DFT (r2SCAN) run on germanium interstitial in amorphous Al2O3, charge state +2, averaged over cells (remark: not checked against measurements; a learned potential made the glass; a lower path may be missing; a saddle is unconfirmed) finished: effective migration barrier over 10 Å, measured from the lowest site = 3.70 eV